Calculated properties

- amorphous InGaZnO4 cooled from the melt at 270 K/ps, In atom (bonded to 6 O; 2.73 Å from the defect) at interstitial H (charge -1; as H on metal; nearest metals Ga at 1.7 Å, In at 2.0 Å, In at 2.7 Å, Ga at 3.1 Å and Ga at 3.1 Å): DFT-r2SCAN (remark: such values missed their lab check, which had only other elements; a learned potential made the glass; usually not the lowest form at this charge) nuclear quadrupole interaction constant C_Q(¹¹⁵In) 151 MHz, quadrupolar asymmetry parameter η_Q 0.32
- amorphous multicomponent oxide with In, Ga and Zn cations in a mole ratio of 10:1:1, In atom (bonded to 5 O; 2.55 Å from the defect) at interstitial H (charge -1; as a hydroxyl; nearest metals In at 2.5 Å, In at 2.6 Å, In at 2.8 Å, In at 2.8 Å and Zn at 3.4 Å): LAK on r²SCAN geometries (remark: such values missed their lab check, which had only other elements; a learned potential made the glass; it may ionize in a larger cell; metals trap two of the electrons, and in HSE06 such forms are almost never as stable as charge +1) nuclear quadrupole interaction constant C_Q(¹¹⁵In) 132 MHz
- amorphous In2O3, In atom (bonded to 5 O; 3.68 Å from the defect) at interstitial H (charge +1; as a hydroxyl; nearest metals In at 2.5 Å, In at 2.6 Å, In at 2.7 Å, In at 2.8 Å and In at 3.0 Å): LAK on r²SCAN geometries (remark: such values missed their lab check, which had only other elements; a learned potential made the glass) nuclear quadrupole interaction constant C_Q(¹¹⁵In) 163 MHz
- a-InGaO (In:Ga = 1:1), In atom (bonded to 6 O at 2.13 to 2.58 Å), defect-free, quenched sample 2: HSE06 on r²SCAN geometries (remark: such values missed their lab check, which had only other elements; a learned potential made the glass) nuclear quadrupole interaction constant C_Q(¹¹⁵In) -183 MHz